First-principles data

1. AgNbO₃/NaSbO₃ on PbTiO₃(001): a dielectric-dependent hybrid with spin–orbit coupling (remark: this method failed a lab check: barrier for electrons) ΔEc (second layer relative to the first layer) -0.653 eV
2. In₀.₆₂₅Al₀.₀₆₂₅Ga₀.₃₁₂₅As/Al₀.₂₅In₀.₇₅P on InP(001): HSE06 with spin–orbit coupling ΔEc (second layer relative to the first layer) 0.646 eV, ΔEv (first layer relative to the second layer) 0.484 eV, theoretical bandgap of the first layer 0.630 eV, theoretical bandgap of the second layer 1.76 eV
3. InAs/In0.125Al0.875Sb on In0.875Al0.125As(001): HSE06 with spin–orbit coupling ΔEc (second layer relative to the first layer) 1.28 eV, ΔEv (first layer relative to the second layer) -0.359 eV, theoretical bandgap of the first layer 0.308 eV, theoretical bandgap of the second layer 1.23 eV
4. InAs/AlSb on InAs(001): HSE06 with spin–orbit coupling ΔEc (second layer relative to the first layer) 1.35 eV, ΔEv (first layer relative to the second layer) -0.231 eV, theoretical bandgap of the first layer 0.300 eV, theoretical bandgap of the second layer 1.42 eV [experiment: the interface of AlSb with InAs: conduction band offset 1.35 eV (AlSb's edge is the higher, 300 K); the interface of InAs with AlSb: valence band offset 0.11 eV (AlSb's edge is the higher, 300 K)]
5. In₀.₆₂₅Al₀.₂₅Ga₀.₁₂₅As/In₀.₂₅Al₀.₇₅As₀.₈₇₅Sb₀.₁₂₅ on InP(001): HSE06 with spin–orbit coupling ΔEc (second layer relative to the first layer) 0.638 eV, ΔEv (first layer relative to the second layer) 0.0935 eV, theoretical bandgap of the first layer 0.924 eV, theoretical bandgap of the second layer 1.66 eV
6. GaSb₀.₅As₀.₅/Al₀.₈₇₅In₀.₁₂₅As on In₀.₁₅Ga₀.₈₅As(001): HSE06 with spin–orbit coupling ΔEc (second layer relative to the first layer) 0.0377 eV, ΔEv (first layer relative to the second layer) 1.06 eV, theoretical bandgap of the first layer 0.844 eV, theoretical bandgap of the second layer 1.95 eV
7. LaScO₃/Sr₀.₅Pb₀.₅Sn₀.₅Ge₀.₅O₃ on LaScO₃(001): a dielectric-dependent hybrid with spin–orbit coupling (remark: this method failed a lab check: barrier for electrons) ΔEc (second layer relative to the first layer) -3.38 eV
8. In₀.₂₅Ga₀.₇₅As₀.₆₈₇₅Sb₀.₃₁₂₅/GaSb₀.₅As₀.₅ on InP(001): HSE06 with spin–orbit coupling ΔEc (second layer relative to the first layer) 0.245 eV, ΔEv (first layer relative to the second layer) -0.0535 eV, theoretical bandgap of the first layer 0.550 eV, theoretical bandgap of the second layer 0.741 eV
9. In₀.₁₂₅Ga₀.₈₇₅As₀.₆₂₅Sb₀.₃₇₅/In₀.₂₅Al₀.₆₈₇₅Ga₀.₀₆₂₅As₀.₄₃₇₅Sb₀.₅₆₂₅ on InP(001): HSE06 with spin–orbit coupling ΔEc (second layer relative to the first layer) 0.638 eV, ΔEv (first layer relative to the second layer) 0.127 eV, theoretical bandgap of the first layer 0.596 eV, theoretical bandgap of the second layer 1.36 eV
10. Ga₀.₀₆₂₅In₀.₉₃₇₅As/In₀.₅₆₂₅Al₀.₄₃₇₅As₀.₈₇₅P₀.₁₂₅ on InAs(001): HSE06 with spin–orbit coupling ΔEc (second layer relative to the first layer) 0.612 eV, ΔEv (first layer relative to the second layer) 0.122 eV, theoretical bandgap of the first layer 0.277 eV, theoretical bandgap of the second layer 1.01 eV
11. Ga₀.₇₅In₀.₂₅N/Al₀.₈₇₅In₀.₁₂₅N on GaN(10−10): HSE06 with spin–orbit coupling ΔEc (second layer relative to the first layer) 1.11 eV, theoretical bandgap of the first layer 2.43 eV, theoretical bandgap of the second layer 4.14 eV
12. In0.125Ga0.875As/In0.5625Al0.3125Ga0.125P on In0.0625Al0.875Ga0.0625As(001): HSE06 with spin–orbit coupling ΔEc (second layer relative to the first layer) 0.487 eV, ΔEv (first layer relative to the second layer) 0.649 eV, theoretical bandgap of the first layer 1.06 eV, theoretical bandgap of the second layer 2.20 eV